DFT results

Task: estimate the r2SCAN meta-GGA result for RhIr<sub>2</sub>Zn<sub>5</sub> intermetallic (I4/mmm, #139).
Answer: V/N 13 Å³ per atom

Task: estimate the r²SCAN+rVV10 result for In4Te3 (Pnnm).
Answer: average Bader charge of In 0.53 e and average Bader charge of Te -0.71 e

Q: What does HSE06 hybrid DFT give for AcCoSbO6 (C2)?
A: The largest sphere-integrated Co moment magnitude is 0.97 μB.

Task: estimate the r2SCAN meta-GGA result for ScTi4S8 (R-3m).
Answer: V/N 19 Å³ per atom